DFT results

crystal & space group & system & functional & remark & result \\
\hline
3R-MoS2 & R3m, #160 & nickel at an interstitial site, chemical potentials referenced to the elemental phases & HSE & a lower state may be missing; a hybrid suits this metal reservoir poorly; not checked against measurements & formation energy with Fermi level in mid gap 0.52 eV; most stable charge with Fermi level in mid gap 0.00 e; formation energy with Fermi level at valence band top (charge +1) 0.00 eV; formation energy with Fermi level at valence band top (charge 0) 0.52 eV \\
tetragonal BaTiO3 & - & nickel atom occupying a barium lattice site, chemical potentials referenced to the elemental phases & r²SCAN with HSE06 band edges & the perfect host is probably unstable at 0 K; not checked against measurements & formation energy with Fermi level in mid gap 6.09 eV; most stable charge with Fermi level in mid gap 0.00 e \\